Simulation summary

## sigma-5 (210)[001] symmetric tilt grain boundary in fcc Rh with Pd impurity, substituting on the most compressed Rh site, one solute atom per 0.81 nm²
DFT-r2SCAN results
remark: this method missed its lab check
solute segregation energy, referenced to a substitutional site in bulk Rh (negative values favour segregation): 0.00 eV